Simulation summary

the reaction CHCF* → CCF* + H* on Ir(100) | optB88-vdW//rev-vdW-DF2 (remark: not checked against measurements) | reaction energy with each species adsorbed separately 0.52 eV
β-Ga2O3 (C2/m), Sn on Ga's site next to a vacancy of Ga, charge -1, spin 1/2, on the Ga site with 4 O at a mean 1.84 Å and the Ga site with 4 O at a mean 1.84 Å, about Cs symmetry, nucleus: Ga with 4 O at 1.83 to 1.86 Å, 3.27 Å from the atom with the most spin, mean of 2 alike | DD-PBE0 on HSE06 geometries (remark: this charge is never the stable one) | ⁶⁹Ga quadrupolar coupling constant C_Q 13.6 MHz | atomic spin population (Voronoi partitioning) -0.001 electrons
an extra H atom in amorphous Ti42C17N41, in one cell, at the most stable site, with nearby atoms N 1.02, C 2.06, N 2.11 Å away | r2SCAN (remark: a learned potential made the glass) | Bader charge on H 0.43 e | approximate partial molar volume of hydrogen (per atom) -2.8 Å3 | largest shift in a host atom's position (one titanium atom) 0.20 Å
RuO2 (P42/mnm), He trapped at a vacancy of O, He next to 3 Ru and 1 O, including the vacancy's formation, He taken from He gas, removed O referred to the pure element | RPBE on rescaled r²SCAN geometries (remark: not checked against measurements; run without spin, though r2SCAN would give the crystal moments; it has a very soft mode at the vacancy, so its vibrations are rough) | ZPE-corrected solution energy (ZPE from r2SCAN) 4.25 eV
β-Si3N4(0001) with 6.0 OH/nm² and 6.0 NH/nm², loss peak (mostly the O-H stretch of hydrogen-bonded OH bonded to Si) in the infrared difference spectrum (after less before, reacting groups only, field normal to the surface, 20 cm-1 line width) of the step O-H* + SiMe3(NMe2) → O-SiMe3* + HNMe2, 1.5 nm² surface cell | r²SCAN+rVV10 (remark: such values missed their lab check in r2SCAN+rVV10; the product may have lower forms) | harmonic normal-mode frequency 3607 1/cm
pristine TiN(100), surface Ti atom (bonded to 5 N, and to Cl of the adsorbate; 0.1 Å below the adsorbate-free surface's top heavy atom; one of 2 alike) beside intact adsorbed SiMe2Cl2, adsorbed at an areal density of 0.86/nm² | RPBE ΔSCF on r²SCAN+rVV10 geometries (remark: its lab check passed, but had no case like this; partly dissociated, with a bond stretched by over 18%; at best metastable, as a reacted form is lower) | Ti 2p3/2 binding energy shift relative to the substrate peak 0.05 eV
α-cristobalite SiO2(101) at a hydroxyl coverage of 4.9 nm⁻² (one OH per silanol Si), reaction O-Sn(NMe2)3* + H2S → O-Sn(NMe2)2(SH)* + HNMe2 (co-reactant's ligand exchange; following O-H* + Sn(NMe2)4 → O-Sn(NMe2)3* + HNMe2; the grafted Sn is bonded to one O of the surface), cell area 1.63 nm² | rev-vdW-DF2//r²SCAN+rVV10 (remark: r2SCAN+rVV10 missed its lab check on barriers) | activation energy from an intermediate 0.19 eV | E(TS) − E(separated reactants) -0.35 eV | reverse barrier from the adsorbed products 0.35 eV | maximum rise in energy from any state to a later one on the full reaction and desorption profile 0.19 eV
Re substituting for Zr in amorphous ZrB2, site-averaged | r2SCAN (remark: not checked against measurements; a learned potential made the glass) | substitution energy relative to bulk Re and bulk Zr 1.73 eV
amorphous In-Ga-Zn-O (In:Ga:Zn = 2:1:3), O atom (bonded to 1 In and 2 Ga at 1.80 to 2.09 Å), sample 6, generated by quenching, no defect introduced | HSE06 on r²SCAN geometries (remark: such values missed their lab check; a learned potential made the glass) | ¹⁷O QCC (C_Q) 5.18 MHz
hydroxylated monoclinic ZrO2(-111), with 4.5 bridging OH per nm², band of the Hf-Cl stretch of Cl bonded to Hf (mixed with the Hf-O stretch of O bonded to Hf and three Zr; one mode per cell) at the reacting site after the step O-H* + O-HfCl3* → (O)2HfCl2* + HCl (earlier: HfCl4 binds at O-H and loses Cl as HCl), 1.3 nm² cell | PBEsol (remark: not checked against measurements; the product may have lower forms; less sure, as it couples to atoms that were held) | infrared intensity per cell for polarization perpendicular to the surface 51 km/mol
α-aluminum oxide, magnesium–carbon defect pair (Mg_Al–C_O), charge 0, spin 1/2, about C1 symmetry, nucleus: O with 4 Al at 1.83 to 1.98 Å, 2.5 Å from the atom with the most spin | HSE06 | ¹⁷O principal hyperfine coupling constant (smallest in magnitude) -13.8 MHz | ¹⁷O principal hyperfine coupling constant (middle by magnitude) -13.9 MHz | largest-magnitude principal value of the ¹⁷O hyperfine tensor -43.1 MHz | core-polarization contribution to the ¹⁷O isotropic hyperfine coupling constant 7.62 MHz
the reaction AlI3* → AlI2* + I* on Al-terminated θ-CuAl2(001) precovered with 8.2 Cl per nm², 1.46 nm² cell | r²SCAN+rVV10//rev-vdW-DF2 (remark: the same calculation in rev-vdW-DF2 missed its lab check on clean surfaces' barriers; the surface itself rearranges; the layer rearranges into a higher form than its reference, and a lower one may exist) | activation energy from the adsorbed reactant 1.06 eV
ZnO (zinc(II) oxide), nickel dopant on a zinc site (Ni_Zn), charge 0, spin 1, about Cs symmetry, nucleus: O with 1 Ni at 1.97 Å and 3 Zn at 1.97 to 1.98 Å, 1.97 Å from the atom with the most spin, mean of 2 alike | PBEsol on HSE06 geometries | isotropic ¹⁷O hyperfine constant A_iso -7.55 MHz | ¹⁷O anisotropic hfi parameter (A∥ − a)/2 -8.55 MHz | nuclear quadrupole coupling constant of ¹⁷O -1.39 MHz | atomic spin population (Voronoi partitioning) 0.135 electrons
bare W(110), C atom (bonded to 2 H and 2 C) of intact adsorbed butanal, coverage 0.88 per nm² | RPBE ΔSCF on r²SCAN+rVV10 geometries (remark: its lab check passed, but had no case like this) | C 1s binding energy (referenced to the Fermi level, calibrated to one measured line) 285.06 eV
gaseous Si(tBu)F3, name: (tert-butyl)trifluorosilane | binary-encounter-Bethe (BEB) theory on G0W0 levels//ωB97X-D3(BJ) (remark: not checked against measurements) | σ_ion (total, electron impact, 100 eV) 16.3 Å² | σ_ion (total, electron impact, 200 eV) 13.7 Å² | σ_ion (total, electron impact, 500 eV) 8.43 Å² | σ_ion (total, electron impact, 1000 eV) 5.21 Å²
amorphous In-Ga-Zn oxide (In:Ga:Zn = 1:4:1), O atom (neighbours Ga at 1.86 Å (which has 4 O), Ga at 1.91 Å (5 O), In at 2.17 Å (5 O)), defect-free, quenched sample 3, 1 eV broadening, energy scale calibrated to ZnO's measured peak | LAK with a full core hole on r²SCAN geometries (remark: not checked against measurements; a learned potential made the glass) | O K-edge XAS peak cross-section (1st of 5 peaks) 0.89 Mb | oxygen K-edge photoabsorption cross section at peak 2 of 5 0.72 Mb | O K-edge XAS peak height (absolute cross section, 3rd of 5 peaks) 0.73 Mb | σ_peak (O K-edge, peak 4 of 5) 0.74 Mb | σ_peak (O K-edge, peak 5 of 5) 0.42 Mb
ethanoic acid adsorbed on an uncovered silver (111) surface, adsorbed as the whole molecule, 0.87 per square nanometre | vdW-DF2 (remark: the same calculation in r2SCAN+rVV10 missed its lab check) | adsorption energy, negative when adsorption is favourable -0.31 eV
amorphous In-Zn-O with In:Zn = 2:1, O atom (of a hydroxyl; neighbours In at 2.17 Å (which has 5 O), In at 2.19 Å (6 O); H at 0.991 Å; 0.99 Å from the defect) at interstitial H (charge +1; as a hydroxyl; nearest metals In at 2.4 Å, In at 2.7 Å, In at 2.8 Å, In at 2.9 Å and In at 3.3 Å), broadening width 1 eV, energies corrected to reproduce the experimental peak in ZnO | r²SCAN with half a core hole (remark: not checked against measurements; a learned potential made the glass) | O K-edge XAS peak cross-section (1st of 2 peaks) 0.89 Mb | oxygen K-edge photoabsorption cross section at peak 2 of 2 1.49 Mb
Si dangling bond (three O back bonds) near the SiO2/Si(111) interface (model 2), 1.2 Å into the amorphous SiO2 from interface 1, total charge 0, reaction: Si• + H2 → Si-H + H | r²SCAN+rVV10 + transition-state theory with a kT/h prefactor (remark: one path at one site in one model; the same calculation in HSE06 missed its lab check) | log₁₀ of the forward reaction rate (s⁻¹) including zero-point energy at 125 °C 9.2 | log₁₀ of the forward reaction rate (s⁻¹) including zero-point energy at 400 °C 10.9
Al(CH3)3 adsorbed on the CH3CH(CH3)O-precovered Al-terminated Al3Ti(110) surface (3.6 CH3CH(CH3)O/nm²), supercell area of 1.4 nm² | r²SCAN+rVV10//rev-vdW-DF2 (remark: the same calculation in rev-vdW-DF2 missed its lab check on clean surfaces; an adsorbed state may be short-lived) | surface binding energy of the adsorbate, E_b (negative if bound) -0.44 eV
an adatom of N on free-standing monolayer GaSe | HSE06 (remark: the same atoms are lower as another defect; such values missed their lab check) | trap level E_t − E_v (0/-1) 1.94 eV | trap depth E_c − E_t (0/-1) 0.91 eV | charge-state transition energy E(0/-1) on the absolute vacuum scale -4.37 eV
H interstitial near the HfO2–Ge(001) interface, 0.2 Å into the Ge from interface 1, the upper (001) face of Ge against HfO2, bonded to 1 O at charge +1, bonded to 1 O at charge -1 | TASK (remark: one site in one model; shallow levels aren't counted; includes a wider rearrangement of the stack) | stable defect charge state q from VBM to CBM of Ge 1 e
gaseous Pt(CO)3(SMe2), name: tricarbonyl(dimethyl sulfide)platinum | binary-encounter-Bethe (BEB) theory on G0W0 levels//ωB97X-D3(BJ) (remark: not checked against measurements) | peak total electron-impact ionisation cross-section 26.4 Å² | electron impact energy at maximum σ_ion 78 eV
amorphous In-Ga-Zn-O (In:Ga:Zn = 1:2:1), O vacancy holding one H (charge 0; as H on metal; the missing O was bonded to 2 Ga and 1 Zn; nearest metals Ga at 1.7 Å, Ga at 1.9 Å, Zn at 2.6 Å, Ga at 3.0 Å and Ga at 3.2 Å) | LAK on r²SCAN geometries (remark: not checked against measurements; a learned potential made the glass; it may ionize in a larger cell; this form is never the stable one in HSE06) | rms EPR linewidth ΔB_rms (whole pattern, In, Ga and H hyperfine structure) 151.3 mT | square root of the second central moment of the full EPR spectrum due to In, Ga and H hyperfine interactions without the nucleus contributing most 29.6 mT | spin participation ratio (as a fraction of a cell of about 170 atoms) 0.033